1. Ag3RhF7 [Cm]: DFT (r2SCAN) saturation magnetisation μ_0M_s 0.076 T, spin polarisation P(E_F) -97 %
2. Tb₂Hf₂O₅S₂ [I4/mmm]: r2SCAN shifted to the HSE06 gap (remark: 4f levels left out) photon energy at which the direct absorption coefficient reaches 1 μm⁻¹ 3.72 eV, calculated onset–gap separation (E_onset − E_gap) 0.22 eV, photon energy at which the direct absorption coefficient reaches 10 μm⁻¹ 4.87 eV, direct absorption coefficient at 589 nm 0.00 per μm, ideal solar cell efficiency for a 0.5 μm thick absorber with direct absorption only 0.4 %
3. Ba4BiSbAt2 [P2/m]: r2SCAN+rVV10 convex hull distance ΔE_hull 0.0 meV per atom, mass density 5.74 g/cm3, ΔE_f with SOC -1.474 eV/atom
4. Mo₂Rh₉Ir [P-1]: DFT (r2SCAN) formation enthalpy -0.1 eV/atom
5. KZn4SbO7 [P63mc]: DFT (r2SCAN) elastic modulus c11 221 GPa, elastic modulus c12 118 GPa, elastic modulus c13 106 GPa, elastic modulus c33 235 GPa, elastic modulus c44 46.0 GPa
6. KHTeOF₄ [P2₁]: DFT (r2SCAN) shortest H–O bond length 0.98 Å, shortest H–F bond length 1.71 Å, shortest Te–O bond length 1.91 Å, shortest Te–F bond length 1.99 Å, shortest K–F bond length 2.58 Å
7. Ca₂MgBiSb [Cmc2₁]: r2SCAN+rVV10 shifted to the HSE06 gap calculated onset–gap separation (E_onset − E_gap) 0.84 eV, photon energy at which the direct absorption coefficient reaches 10 μm⁻¹ 2.29 eV, direct absorption coefficient at 589 nm 5.4 per μm, ideal solar cell efficiency for a 0.5 μm thick absorber with direct absorption only 12.4 %
8. MnPt₄CuGa₂ [P4/mmm]: DFT (r2SCAN) average partial charge on manganese by Bader partitioning 1.03 e, average partial charge on platinum by Bader partitioning -0.78 e, average partial charge on copper by Bader partitioning 0.37 e, average partial charge on gallium by Bader partitioning 0.85 e